Calculated properties

GaIn2P2As [Cm] by PBEsol -> enthalpy of formation -0.24 eV atom⁻¹
ordered ZnS0.6Te0.3Se0.1 [P1] by PET-OMat-S+D3(BJ) (machine-learned potential) -> enthalpy of formation -0.68 eV atom⁻¹
PdPtSTe [R3m] by rev-vdW-DF2 -> enthalpy of formation -0.26 eV atom⁻¹
ordered InAlSe2.5S0.5 [C2] by PBEsol -> enthalpy of formation -0.66 eV atom⁻¹
Na8Ti3SnO12 [C2] by MACE-MPA-0 (machine-learned potential) -> enthalpy of formation -2.36 eV atom⁻¹
WMoC [P21212] by vdW-DF-cx (remark: doubtful: it includes the strain energy of another functional's geometry) -> enthalpy of formation -0.16 eV atom⁻¹
Co2IrPtNi4Si8 [Pm] by PET-OMat-S (machine-learned potential) -> enthalpy of formation -0.54 eV atom⁻¹
ordered InP0.5As0.25Sb0.25 [Cm] by PET-OMat-S (machine-learned potential) -> enthalpy of formation -0.17 eV atom⁻¹
Sn2SiGeO8 [Immm] by PBEsol -> enthalpy of formation -1.95 eV atom⁻¹
Pb4MoWO10 [Cm] by r²SCAN -> enthalpy of formation -1.89 eV atom⁻¹
ordered TiSeS0.5Te0.5 [P3m1] by PBE+D3(BJ) -> enthalpy of formation -0.96 eV atom⁻¹
Ba2ZrTiO6 [Fm-3m] by PBEsol -> enthalpy of formation -3.31 eV atom⁻¹
Ag4Pb2HfSnSe8 [C2] by PBE -> enthalpy of formation -0.42 eV atom⁻¹
SnZnSe2 [R3m] by SevenNet-l3i5+D3(BJ) (machine-learned potential) -> enthalpy of formation -0.38 eV atom⁻¹
ordered Zn0.5Cd0.5Te [I-42d] by PBEsol -> enthalpy of formation -0.38 eV atom⁻¹
IrPdSi2 [Pmn2_1] by r²SCAN (remark: doubtful: it includes the strain energy of another functional's geometry) -> enthalpy of formation -0.66 eV atom⁻¹
Mg3SbAs [C2/m] by PBE -> enthalpy of formation -0.47 eV atom⁻¹
ordered GaP0.25As0.5Sb0.25 [Cm] by PBE -> enthalpy of formation -0.29 eV atom⁻¹
Ca3Ag3SbPAs [P-6] by WC -> enthalpy of formation -0.80 eV atom⁻¹
ZrTa5C6 [C2/m] by PBE -> enthalpy of formation -0.71 eV atom⁻¹
ordered Al0.75In0.25P0.5As0.25Sb0.25 [Pmm2] by PET-MAD-S 1.6+D3(BJ) (machine-learned potential) -> enthalpy of formation -0.45 eV atom⁻¹
ordered SnPtSe2.5S1.5, isolated sheet by PBE -> enthalpy of formation -0.37 eV atom⁻¹
ordered W0.5Mo0.5S2 [Cm], isolated sheet, 1 layer by PBE+D3(BJ) -> enthalpy of formation -0.88 eV atom⁻¹
Zr3Ge3N8 [R-3m] by RPBE (remark: doubtful: it includes the strain energy of another functional's geometry) -> enthalpy of formation -0.52 eV atom⁻¹
GeSi4C [Cm] by PET-MAD-S 1.6 (machine-learned potential) -> enthalpy of formation 0.19 eV atom⁻¹
VHf2NbO8 [I-4] by LAK (remark: doubtful: it includes the strain energy of another functional's geometry) -> enthalpy of formation -3.40 eV atom⁻¹
Sn3Ge3P5N3 [P-6] by MACE-MPA-0 (machine-learned potential) (remark: doubtful: it relaxed to a cell whose proportions differ from the given one's by over 8%) -> enthalpy of formation 0.29 eV atom⁻¹
CoNiGeSi [P2_1/m] by PBEsol -> enthalpy of formation -0.47 eV atom⁻¹
corundum-type indium sesquioxide by PBEsol+D3 -> enthalpy of formation -1.69 eV atom⁻¹; vs lab value: formation enthalpy = -925.92 kJ/mol (α, 298 K)
ordered Sn0.25Ge0.5Si0.25O2 [Pmmm] by r²SCAN (remark: doubtful: it includes the strain energy of another functional's geometry) -> enthalpy of formation -1.99 eV atom⁻¹
ZrMoS4 [Pmma], isolated sheet, 1 layer by PBE+D3(BJ) -> enthalpy of formation -1.03 eV atom⁻¹
Hf3Ru3BiAs2 [P3] by SCAN (remark: doubtful: it includes the strain energy of another functional's geometry) -> enthalpy of formation -0.62 eV atom⁻¹